Formula & Space group & Case & Method & Remark & Result \\
\hline
diamond cubic Si & Fd-3m & Ge on Si's site next to interstitial Cu, charge 0, spin 1/2, about C2v symmetry, nucleus: Si with 4 Si at 2.35 to 2.39 Å and 1 Cu at 2.42 Å, 2.42 Å from the atom with the most spin, mean of 2 alike & PBEsol on HSE06 geometries & probably depends on the cell's size; the isotropic part lacks core polarization & isotropic hyperfine constant a(²⁹Si) -28.4 MHz; A_dip(²⁹Si) (A∥ = A_iso + 2A_dip) 0.09 MHz \\
monoclinic hafnium dioxide & P2₁/c, monoclinic & carbon–yttrium defect pair (C(O)–Y(Hf)), charge 0, spin 1/2, on the O site with 3 Hf at a mean 2.08 Å, about C1 symmetry, nucleus: Hf with 6 O at 2.07 to 2.27 Å and 1 C at 2.23 Å, 2.23 Å from the atom with the most spin & DFT-HSE06 & - & site spin magnetisation (Voronoi-cell integration) 0.012 electrons; d-orbital spin population in the atom's PAW sphere 0.007 electrons \\
adsorbate-free rutile GeO₂(110) & - & etch step CHF3(g) → CHF2 (on 1 O) + F (on 1 Ge) (CHF3 breaking its C-F bond), simulation box with 1.07 nm² in-plane area & r²SCAN+rVV10 & sensitive to the slab's thickness; charges from the smooth valence density & sum of the Bader charges of the atoms from the gas phase at the TS 0.04 e; q_Bader summed over the atoms from the gas (adsorbed product state) -0.12 e \\
In-Zn-O in the amorphous phase (In:Zn at. ratio 1:3) & - & O atom (neighbours Zn at 2.01 Å (which has 4 O), Zn at 2.02 Å (4 O), In at 2.17 Å (5 O), In at 2.36 Å (5 O); 2.58 Å from the defect) at an O vacancy (charge +2; the missing O was bonded to 2 In and 2 Zn; nearest metals In at 2.4 Å, In at 2.5 Å, Zn at 2.5 Å, Zn at 2.9 Å and Zn at 2.9 Å) & LAK with a full core hole on r²SCAN geometries & such values missed their lab check; a learned potential made the glass & O K-edge NEXAFS onset shift referenced to the same atom without the defect -0.31 eV; O K-edge absorption centroid shift relative to the same atom without the defect -0.26 eV \\
Ru(dmpd)2 adsorbed on Ru(0001) & - & dmpd: 2,4-dimethylpentadienyl & rev-vdW-DF2 & this method missed its lab check on binding energies & harmonic free energy of adsorption at 10 Pa and 200 °C -0.21 eV; harmonic free energy of adsorption at 10 Pa and 300 °C 0.07 eV; harmonic free energy of adsorption at 10 Pa and 400 °C 0.34 eV \\
amorphous multicomponent oxide with In, Ga and Zn cations in a mole ratio of 2:3:1 & - & O atom (bonded to 3 Ga and 1 Zn at 1.94 to 2.11 Å), quenched sample no. 5, free of defects & LAK on r²SCAN geometries & such values missed their lab check; a learned potential made the glass & electric quadrupole coupling constant C_Q of the O-17 nucleus 1.60 MHz \\
hydroxylated α-Al₂O₃(0001) slab carrying 15.3 bridging OH groups per square nanometre & - & reaction O-ZnEt* + H2O → O-Zn(OH)* + C2H6 (co-reactant's ligand exchange; following O-H* + ZnEt2 → O-ZnEt* + C2H6; the grafted Zn is bonded to one O and two OH of the surface), simulation box cross-sectional area: 1.37 nm2 & HSE06-D3(BJ)//r²SCAN+rVV10 & the reference surface relaxed to a lower form & calculated HOMO–LUMO gap of the thin slab before reaction (including surface states) 5.41 eV; energy of the slab's highest occupied state with respect to vacuum prior to reaction -6.32 eV; lowest unoccupied eigenvalue of the slab prior to the step (E_vac = 0) -0.91 eV; calculated band gap Eg of the thin slab with surface states at the transition-state geometry 5.15 eV; calculated E_LUMO − E_HOMO of the thin slab after the step (surface states counted, any volatile product removed) 5.86 eV; E_HOMO (slab, vs. vacuum, after reaction, any gas product removed) -6.96 eV \\
amorphous In-Ga-Zn oxide (In:Ga:Zn = 4:1:1) & - & Ga atom (neighbours O at 1.79, 1.86, 1.87 and 1.89 Å; nearest metal Ga at 2.91 Å), defect-free, quenched sample 6 & r²SCAN ΔSCF & not checked against measurements; a learned potential made the glass & gallium 2p core-level binding energy minus its mean value in the film without defects 0.17 eV \\
pristine (010) facet of Pnma NiSi (smallest lattice constant b) & - & surface Si atom (bonded to 4 Ni and Si, and to Ti of the adsorbate; 0.2 Å above the adsorbate-free surface's top heavy atom) beside intact adsorbed Ti(OiPr)4, at a coverage of 0.44/nm² & r²SCAN ΔSCF on r²SCAN+rVV10 geometries & its lab check passed, but had no case like this; the thin slab distorts; the surface is metastable, as it has a lower form; partly dissociated, with a bond stretched by over 18% & Si 2p3/2 core-level binding energy relative to EF (calibrated against one experimental peak) 98.71 eV; Si 2p3/2 CLS relative to the substrate component -0.86 eV; Si 2p3/2 XPS shift due to initial-state effects, measured from the substrate's own peak -0.76 eV; relaxation contribution to the Si 2p3/2 chemical shift with respect to the substrate peak -0.10 eV \\
In-Zn-O in the amorphous phase (In:Zn at. ratio 2:1) & - & O atom (bonded to 4 In; 3.99 Å from the defect) at an O vacancy (charge +2; the missing O was bonded to 3 In and 1 Zn; nearest metals In at 2.3 Å, In at 2.5 Å, In at 2.6 Å, In at 2.8 Å and Zn at 2.9 Å) & HSE06 on r²SCAN geometries & such values missed their lab check; a learned potential made the glass; includes a lasting rearrangement of the glass & electric quadrupole coupling constant C_Q of the O-17 nucleus -3.31 MHz \\
originally bare (010) face of alpha-MoO₃ after uptake of 10.8 HF molecules per square nanometer & - & periodic surface cell, 1.29 nm² in area & r²SCAN+rVV10 & a rebuilt layer, which a real surface needn't reach; the slab may be too thin & broken backbonds per supercell 6 \\
α-quartz SiO2 & P3221 & S on O's site next to interstitial O, charge -1, spin 1/2, about C1 symmetry, nucleus: S with 1 Si at 2.09 Å and 1 O at 2.40 Å, part of the defect and with the most spin & r²SCAN on HSE06 geometries & this charge is never the stable one & ³³S NQCC -36.2 MHz; site spin magnetisation (Voronoi-cell integration) 0.728 electrons \\